Computed values

When a (110) slab of RhIrIn2 (Fm-3m) is calculated with DFT-r2SCAN, the work function Φ is 4.76 eV.
When a (101) slab of Y4Ga2O (I4/mmm) is calculated with DFT-r2SCAN, the work function Φ is 2.60 eV.
We ran DFT-r2SCAN on a (010) slab of Ti2TaSn (Cmcm) and found that its work function Φ is 4.60 eV.
We ran DFT-r2SCAN on a (201) slab of Nb6RhPd (Pm-3) and found that its work function Φ is 4.00 eV.
When a (100) slab of Ag2GaTe3 (Imm2) is calculated with r2SCAN+rVV10, the work function Φ is 5.25 eV.
When a (210) slab of Zr3Al2N (P4132) is calculated with DFT-r2SCAN, the work function Φ is 3.61 eV.
We ran DFT-r2SCAN on a (10-10) slab of Zr5Si3N (P63/mcm) and found that its work function Φ is 4.30 eV.
We ran DFT-r2SCAN on a (211) slab of Ta2Si (ditantalum silicide) (I4/mcm) and found that its work function Φ is 4.39 eV.
We ran DFT-r2SCAN on a (101) slab of SmPtGa (Pnma) and found that its work function Φ is 3.06 eV.
When a (010) slab of Sc5SiTe5 (C2/m) is calculated with DFT-r2SCAN, the work function Φ is 4.05 eV.
We ran DFT-r2SCAN on a (041) slab of SmMnSi2 (Cmcm) and found that its work function Φ is 4.05 eV.
We ran DFT-r2SCAN on a (100) slab of LaIr2Al2 (P4/nmm) and found that its work function Φ is 3.89 eV.